| formula | symmetry | case | functional | remark | result |
|---|---|---|---|---|---|
| dissociation of gaseous GeH(SiH₃)⁻ into GeH⁻ and SiH₃ | - | - | ωB97M-V//ωB97X-D3(BJ) | not checked against measurements | energy of dissociation at 0 K 2.90 eV |
| m-zirconium(IV) oxide | - | N_O defect, charge +2, spin 1/2, on the O site with 3 Zr at a mean 2.09 Å, about C1 symmetry, nucleus: Zr with 7 O at 2.03 to 2.29 Å, 3.12 Å from the atom with the most spin | r²SCAN on HSE06 geometries | the isotropic part lacks core polarization; in a test radical the isotropic part was over 25% off the all-electron value | anisotropic component (A∥ − A_iso)/2 of the ⁹¹Zr hyperfine tensor -2.98 MHz |
| vacuum-separated Hf₀.₅Zr₀.₅O₂ (001) slab containing 6 cation planes and constructed from the tetragonal structure (space group P42/nmc) | - | indexed on a 3.6 × 3.6 × 5.2 Å cell, Hf and Zr in alternate planes, at +1.5% biaxial strain, bare, held to its symmetry | LDA on r²SCAN+rVV10 geometries | not checked against measurements; keeps its phase only while its symmetry is held | specific surface energy (mean of both faces, relative to the equally strained crystal) 1.69 J/m^2; ΔE vs. unstrained bulk m-phase (P21/c) 606.5 meV per cation; magnitude of the vacuum-level offset between the two faces 0.00 eV |
| amorphous SiO₂ with a surface OH concentration of 4.1 per nm² | - | reaction O-H* + Si(nPr)Cl3 → O-SiCl3* + C3H8 (first ligand exchange), surface supercell of 1.45 nm² | transition-state theory on r²SCAN+rVV10 | this method missed its lab check on barriers; one patch of a glass that a learned potential made | lg(r/s⁻¹) per free surface site, gas → TS, 1 Torr, 100 °C -17.6; lg(r/s⁻¹) per free surface site, gas → TS, 1 Torr, 200 °C -14.1; lg(r/s⁻¹) per free surface site, gas → TS, 1 Torr, 300 °C -11.8; lg(r/s⁻¹) per free surface site, gas → TS, 1 Torr, 400 °C -10.1; lg(k/s⁻¹), adsorbed state → TS, at 100 °C -14.4; lg(k/s⁻¹), adsorbed state → TS, at 200 °C -8.8 |
| tin at the (101̄2)[12̄10] symmetric tilt grain boundary in hcp ruthenium | - | one solute per 0.69 nm² of boundary area | DFT (r2SCAN) | only its sign was checked against measurements | change in Griffith work of interfacial separation per solute atom (Rice-Wang, negative if embrittling), solute at the energetically preferred site on either fracture surface -2.44 eV; work of separation with solute minus that without, per area (solute at the most stable site of either fracture surface) -0.57 J/m^2 |
| one Zn atom on free-standing pristine monolayer 1T-HfSe2 | - | where it lands, in a periodic sheet of 48 atoms | HSE06+rVV10 on r²SCAN+rVV10 geometries | - | ε_HOMO relative to E_vac on the atom's side -5.87 eV; lowest unoccupied molecular orbital (LUMO) energy with respect to the vacuum on the atom's side of the sheet -4.83 eV |
| O interstitial in amorphous In-Zn-O (In:Zn = 2:1) | - | site whose relaxed q = 0 state is a peroxy group, bonds in Å: first O to Zn 2.08, In 2.18 and In 2.44, second O to In 2.26 and 2.27 | hybrid DFT (HSE06) | a learned potential made the glass; not checked against measurements, and a related check on crystals missed; a single hole may be bound too weakly; one site in one model; includes a lasting rearrangement of the glass | effective U parameter (correlation energy) -0.96 eV |
| Au | Fm-3m | jump of one solute Nb atom into a neighboring Au vacancy, 2.92 Å jump with fractional vector 0, 0.5, 0.5 | DFT (PBEsol) | not checked against measurements; sensitive to the k-points; not relaxed in its magnetic state; may depend on the cell's size | migration barrier 1.36 eV |
| gaseous tetramethoxysilane (Si(OMe)4) | - | C atom (bonded to 3 H and O; one of 4 alike), isolated molecule | HSE06 ΔSCF on r²SCAN+rVV10 geometries | - | C 1s XPS binding energy on the vacuum scale with single-line experimental calibration 292.26 eV; C 1s BE shift from C with 4 bonded H neighbors in CH₄ vapor 1.42 eV |
| the transition state of the gas-phase abstraction MoI4 + SiH3 → MoI3 + SiH3I | - | quartet path | ωB97X-D3(BJ) | - | magnitude of ν_imag 122 cm-1; Mo···Si separation in the additional bonding contact between the reactants 2.89 Å; order of the additional molybdenum-silicon bond between the two reacting species from Mayer analysis 0.34; Hirshfeld charge of the first reactant fragment -0.02 e; spin density summed over the first reactant's atoms 2.85 |
| hydrogenated amorphous silicon carbonitride (a-SiCN:H, 39 at.% H, Si₃₆N₂₂C₂₈H₅₄ cell) | - | one HF molecule, min.-energy site, 1 cell, d(center–nearest atom) = 1.76 Å in pristine glass, min. contact d(H···N) = 1.41 Å | rev-vdW-DF2 on r²SCAN+rVV10 geometries | not checked against measurements; the glass is a bond-switching model; for the intact gas, which may also react with the glass | solution energy (relative to the free gas, negative if bound) -0.75 eV |
| HfCl4 adsorbed on fluorinated MgO(111), with 13.1 bridging F per nm² | - | coverage 1.09 per nm², intact | r²SCAN+rVV10 | - | net Bader charge of the adsorbate 0.03 e; vacuum level shift ΔE_vac due to adsorption 0.06 eV |